First-principles data

When Ti2TaNbGe2 (P-4m2) is calculated with PET-MAD-S 1.6 (machine-learned potential), the ΔHf is -0.54 eV atom⁻¹.